Computed values

formula, space group, functional, energy separation between the two highest valence bands [eV]
Cs2LiAg3F12, R-3, DFT (r2SCAN), 0.05
C₁₇H₁₀N₄O₅, #15, r²SCAN+rVV10, 0.00
FrLiZnPo2, I-4m2, r²SCAN+rVV10, 0.00
potassium iodate (KIO₃), #146, DFT (r2SCAN), 0.58
trigonal tellurium, #152, r²SCAN+rVV10, 0.00
C₉H₁₂BNO₄, #4, r²SCAN+rVV10, 0.11
Rb₃BeCl₅, #140, r²SCAN+rVV10, 0.00
BaLaAuTe₂S, #63, r²SCAN+rVV10, 0.06
Tl₂Cu₂ThTe₄, #12, r²SCAN+rVV10, 0.19
C₁₂H₃₂CaO₁₉, #5, r²SCAN+rVV10, 0.01
yttrium orthoaluminate perovskite, -, DFT (r2SCAN), 0.00
C₅H₁₂CuIN₂S, #2, r²SCAN+rVV10, 0.02